Relaxed structures from a DFT study of Ir(C2H4)2Cp adsorbed on Ir(211) precovered with 7.7 NH per nm²

They can include metastable forms and reference structures, such as a clean host or a free molecule. Learned potentials proposed many of the starting structures, and made any amorphous part.

A slab (C9H27Ir121N14), relaxed in rev-vdW-DF2 with the first 60 atoms held:
171
Lattice="13.643 0 0 -2.7286 13.3674 0 0 0 32.5" pbc="T T F"
Ir 6.822 0 6
Ir -0.273 1.337 6
Ir 6.276 2.674 6
Ir -0.819 4.01 6
Ir 5.73 5.347 6
Ir -1.364 6.684 6
Ir 5.184 8.02 6
Ir -1.91 9.357 6
Ir 4.639 10.694 6
Ir -2.456 12.031 6
Ir 2.183 0.446 6.788
Ir 8.732 1.782 6.788
Ir 1.637 3.119 6.788
Ir 8.186 4.456 6.788
Ir 1.091 5.792 6.788
Ir 7.64 7.129 6.788
Ir 0.546 8.466 6.788
Ir 7.094 9.803 6.788
Ir 0 11.139 6.788
Ir 6.549 12.476 6.788
Ir 11.187 0.891 7.575
Ir 4.093 2.228 7.575
Ir 10.642 3.565 7.575
Ir 3.547 4.901 7.575
Ir 10.096 6.238 7.575
Ir 3.002 7.575 7.575
Ir 9.55 8.912 7.575
Ir 2.456 10.248 7.575
Ir 9.004 11.585 7.575
Ir 1.91 12.922 7.575
Ir 0 0 8.363
Ir 6.549 1.337 8.363
Ir -0.546 2.674 8.363
Ir 6.003 4.01 8.363
Ir -1.091 5.347 8.363
Ir 5.457 6.684 8.363
Ir -1.637 8.02 8.363
Ir 4.912 9.357 8.363
Ir -2.183 10.694 8.363
Ir 4.366 12.031 8.363
Ir 9.004 0.446 9.151
Ir 1.91 1.782 9.151
Ir 8.459 3.119 9.151
Ir 1.364 4.456 9.151
Ir 7.913 5.792 9.151
Ir 0.819 7.129 9.151
Ir 7.367 8.466 9.151
Ir 0.273 9.803 9.151
Ir 6.822 11.139 9.151
Ir -0.273 12.476 9.151
Ir 4.366 0.891 9.938
Ir 10.914 2.228 9.938
Ir 3.82 3.565 9.938
Ir 10.369 4.901 9.938
Ir 3.274 6.238 9.938
Ir 9.823 7.575 9.938
Ir 2.729 8.912 9.938
Ir 9.277 10.248 9.938
Ir 2.183 11.585 9.938
Ir 8.732 12.922 9.938
Ir 13.359 1.34 10.717
Ir 6.255 2.668 10.713
Ir 12.811 4.003 10.723
Ir 5.72 5.342 10.706
Ir 12.259 6.685 10.702
Ir 5.181 8.029 10.709
Ir 11.73 9.349 10.704
Ir 4.612 10.691 10.697
Ir -2.455 12.032 10.692
Ir 4.08 13.364 10.729
Ir 8.719 1.782 11.433
Ir 7.622 7.128 11.444
Ir 2.176 0.448 11.454
Ir 1.628 3.115 11.46
Ir 8.154 4.477 11.544
Ir 1.072 5.785 11.468
Ir 0.53 8.458 11.462
Ir 7.069 9.807 11.498
Ir -0.027 11.143 11.464
Ir 6.522 12.475 11.509
Ir 9.027 11.603 12.244
Ir 11.185 0.891 12.317
Ir 4.068 2.22 12.324
Ir 10.629 3.567 12.301
Ir 3.543 4.902 12.306
Ir 10.087 6.224 12.261
Ir 3.007 7.572 12.275
Ir 9.557 8.903 12.265
Ir 2.421 10.244 12.281
Ir 1.91 12.918 12.284
Ir 13.044 2.703 13.141
Ir 5.97 3.992 13.067
Ir 5.405 6.681 13.108
Ir 11.455 10.654 13.089
Ir 6.494 1.297 13.183
Ir 12.505 5.358 13.191
Ir 11.955 8.071 13.241
Ir 4.86 9.344 13.162
Ir 4.321 12.024 13.165
Ir 10.863 13.337 13.152
Ir 8.991 0.485 13.811
Ir 8.4 3.073 13.812
Ir 1.385 4.469 13.803
Ir 0.839 7.113 13.78
Ir 7.364 8.436 13.804
Ir 0.278 9.867 13.791
Ir -0.325 12.447 13.809
Ir 1.918 1.781 13.93
Ir 6.893 11.13 13.934
Ir 7.844 5.686 14.01
Ir 9.306 10.189 14.541
N -0.93 6.788 14.603
Ir 9.739 7.619 14.587
Ir 2.579 8.946 14.618
N 5.054 10.782 14.568
Ir 2.079 11.508 14.639
Ir 8.684 12.891 14.646
Ir 4.362 0.912 14.727
Ir 10.986 2.197 14.747
Ir 3.923 3.51 14.731
Ir 10.273 4.843 14.653
Ir 3.21 6.258 14.703
N 1.075 0.16 14.814
N 0.534 2.982 14.806
N 6.458 6.93 14.787
N 7.622 1.531 14.856
H 4.692 10.718 15.525
H -1.244 6.715 15.576
H 0.137 2.889 15.748
N 9.056 6.099 15.657
H 6.038 6.836 15.718
N 8.046 11.261 15.657
H 0.662 0.112 15.754
H 7.23 1.424 15.798
N 4.068 5.022 15.931
N 2.257 12.867 15.943
N 10.925 3.656 16.026
N 3.102 7.739 15.984
N 11.66 0.857 16.054
N 4.065 2.208 16.208
H 8.704 6.039 16.619
H 7.714 11.173 16.623
H 4.837 2.344 16.884
H 11.212 0.75 16.975
H 10.719 3.623 17.031
H 3.975 4.991 16.953
H 3.345 7.782 16.979
H 2.22 12.868 16.969
H 1.881 10.945 18.88
H -0.137 12.737 18.937
C 1.963 11.982 19.196
C 0.887 12.934 19.245
C 4.131 0.831 19.69
C 3.136 12.633 19.661
H 3.579 1.763 19.754
H 4.118 12.18 19.766
C 5.523 0.632 19.989
H 6.217 1.392 20.34
H -1.046 12.187 21.366
Ir 1.62 12.723 21.363
H 0.511 10.238 21.661
C -0.283 12.223 22.149
C 0.615 11.115 22.305
H 3.995 12.936 22.653
C 2.992 12.633 22.971
H -0.586 12.803 23.023
H 4.999 1.335 23.124
C 4.731 0.278 23.216
H 0.988 10.877 23.306
H 2.981 11.709 23.552
H 3.967 0.092 23.977
